DFT results

According to r2SCAN molecular dynamics, the recoil ejection of Br from the surface of OH-terminated a-InGaZnO4, reconstructed, with 1.7 Br/nm² substituted for OH (PKA: Br with 1 Br–Ga bond to the surface, depth from topmost atom: 0.85 Å, direction: outward normal, cell: 1.16 nm², temperature: 0 K) (remark: not checked against measurements; a learned potential made the glass) has a residual outward Ek of escaped Br (est., E_recoil = 5.108 eV) of 0.23 eV and a residual outward Ek of escaped Br (est., E_recoil = 5.894 eV) of 1.16 eV.
At the r2SCAN molecular dynamics level, the recoil ejection of Br from the surface of amorphous HfO2 with 6.7 OH per nm², then with OH replaced by Br at 0.8 per nm² (outermost Br coordinated to 1 Hf of the surface, kicked straight out along the normal, lateral cell area 1.19 nm², 0 K) (remark: not checked against measurements; it probably comes clear as an ion, and the cost of making it neutral is counted; a learned potential made the glass) shows a residual outward Ek of escaped Br (est., E_recoil = 5.808 eV) of 0.11 eV.